Computed values

PBEsol on HSE06 geometries predicts that the model's only O atom bonded to one Al and one Si in the amorphous SiO2 on the channel's upper face in a stack of HfO2/SiO2 (Al-doped) on Si(001) (remark: atoms' shifts narrowly missed their lab check; one small model of the interface) has an initial-state O 1s binding-energy shift (relative to the mean line inside the amorphous SiO2 on the channel's upper face) of -0.30 eV.

HSE06 gives substitutional N at the O site in amorphous InGaZnO4 (at an O site originally bonded to Zn at 1.92 Å, Zn at 1.95 Å, In at 2.09 Å, Zn at 2.22 Å) (remark: a learned potential made the glass; not checked against measurements, and a related check on crystals missed; one site in one model) a transition level ε(+/-) measured from the VBM of 1.81 eV.